ordered W0.5Mo0.5BiCl (space group P-6m2, #187) | HSEsol | largest atomic spin magnetic moment 1.584 μ_B
ordered In0.5Al0.5N (space group R3m, #160) | TPSS | volume per atom 13.1 A^3/atom
LuScAl2O6 (space group Imm2), on the lattice of LaScAl2O6 | hybrid DFT (HSE06) | theoretical lowest direct bandgap 5.358 eV
potassium hexachloromolybdate(IV) (space group Fm-3m, #225) | SCAN | electronic DOS in a window of about ±0.2 eV centered on the Fermi energy 0.549 states/eV per atom | near-EF spin polarization 100 % | largest atomic spin magnetic moment 1.787 μ_B
ordered Sr0.5Ca0.5RuO3 (space group I-42m, #121), -1.6% biaxial strain in the (001) plane | DFT (r2SCAN) | a 5.366 Å | lattice parameter c 8.059 Å | density 6.094 g/cm³ | mean NN distance 2.071 Å | shortest center-to-vertex distance in the O coordination polyhedron 1.958 Å | first-shell O bond distance (max.) 2.015 Å
Zn2CuMg (space group Fm-3m, #225) | DFT-PBEsol | density 6.394 g/cm³ | mean NN distance 2.642 Å | a 6.101 Å | average distance from the Cu site to its 8 nearest neighbors 2.642 Å
ZrAl6SrO12 (space group C2, #5), -3% biaxial strain in the (100) plane | HSE06@PBE | theoretical band-gap energy 5.71 eV
Sr2PbNbO6 (space group P4/mmm) | DFT-PBE | volume per atom 15.2 A^3/atom
Sc2InHf2N5 (space group R-3m) | DFT-PBE | a 3.236 Å | lattice parameter c 43.41 Å | density 7.992 g/cm³ | mean NN distance 2.270 Å | shortest center-to-vertex distance in the Hf coordination polyhedron 2.103 Å | first-shell Hf bond distance (max.) 2.349 Å
copper iron selenide (space group P-42m, #111), +1.5% biaxial strain in the (001) plane | DFT-PBEsol | electronic DOS in a window of about ±0.4 eV centered on the Fermi energy 0.401 states/eV per atom | largest atomic spin magnetic moment 2.841 μ_B | elastic strain energy 1.941 meV/atom | ⟨σ∥⟩ (tension positive) 1.094 GPa
ordered Na0.5Li0.5MnO2 (space group P2, #3) | HSEsol | theoretical band-gap energy 3.20 eV
SnSSe, freestanding sheet, +0.75% uniaxial strain in its plane, at right angles to a shortest lattice vector | HSE06@PBE | theoretical lowest direct bandgap 2.090 eV
GeBiSbS4 (space group I-4m2, #119) | PET-MAD-S 1.6 (machine-learned potential) | formation energy from the elements -0.20 eV per atom
B20 cobalt monosilicide, -4.5% uniaxial strain along [110], other dimensions held | DFT-PBEsol | mean NN distance 2.250 Å | shortest center-to-vertex distance in the Si coordination polyhedron 2.239 Å | first-shell Si bond distance (max.) 2.711 Å
H2SeO3 (space group P1, #1), at 4 GPa | rev-vdW-DF2 | me* 0.95 m_e
wurtzite magnesium sulfide | PBE0@PBE | theoretical band-gap energy 5.07 eV